DFT results

Within r2SCAN, PtMgSi (No. 62) is found to have a ρ of 8.58 g/cc, a cohesive energy of the solid of 4.79 eV per atom and a density of states at the Fermi energy of 0.28 per eV per atom.

BaLa2O2F4 (P-3m1) was studied in r2SCAN+rVV10, where its ρ equals 5.73 g/cc, its signed distance to the hull of all other phases (positive above) equals 22 meV per atom and its cohesive energy of the solid equals 6.40 eV per atom.

CaPtBe (P21/c) was studied in r2SCAN+rVV10, where its ρ equals 7.51 g/cc, its cohesive energy of the solid equals 4.76 eV per atom and its density of states at the Fermi energy equals 0.381 per eV per atom.

ReBiPbO7 (No. 147) was studied in r2SCAN+rVV10, where its ρ equals 7.06 g/cc, its signed distance to the hull of all other phases (positive above) equals 59 meV per atom and its cohesive energy of the solid equals 4.78 eV per atom.

CuMgAs (No. 129) was studied in r2SCAN, where its ρ equals 5.50 g/cc, its signed distance to the hull of all other phases (positive above) equals 22 meV per atom and its cohesive energy of the solid equals 3.25 eV per atom.

C15 Au2Na was studied in r2SCAN, where its ρ equals 11.46 g/cc, its signed distance to the hull of all other phases (positive above) equals -60 meV per atom, its cohesive energy of the solid equals 3.03 eV per atom and its density of states at the Fermi energy equals 0.25 per eV per atom.

cubic YHO (F-43m) was studied in r2SCAN+D4, where its ρ equals 4.82 g/cc and its signed distance to the hull of all other phases (positive above) equals -29 meV per atom.

lead fluoroiodide (No. 129) was studied in vdW-DF-cx, where its ρ equals 7.53 g/cc and its signed distance to the hull of all other phases (positive above) equals -19 meV per atom.